Calculated properties

Calculations on Cs2KNiF6 [I4/mmm] with r²SCAN+U yield a highest magnetic moment on any atom of 0.91 μ_B and a magnetisation μ_0M of 0.07 T.

Calculations on orthorhombic Be3CaO4 [#40] with HSE yield a calculated band-gap energy of 5.62 eV.

With r²SCAN+U, we obtain for trigonal CsVS2O8 [#147] a compression modulus of 30 GPa.

Calculations on trigonal Dy2TeS2 [#164] with r²SCAN yield a cell volume per atom of 26.4 Å3/atom.

With r²SCAN+U, we obtain for tetragonal Pr2CeI2Br5 [#139] a formation enthalpy of -1.93 eV/atom.

Calculations on O3-NaScO2 [R-3m] with GGA-PBE yield a ρ of 3.46 g/cm^3, an energy relative to the most stable decomposition products of -176 meV atom⁻¹ and an atomisation energy per atom of 5.70 eV/atom.

Calculations on rhombohedral Al3O4F [#148] with r²SCAN+rVV10 yield a cell volume per atom of 8.9 Å3/atom.

With r²SCAN+rVV10, we obtain for CsKSn2O3 [R32] a magnetic moment of 0.00 μB per atom.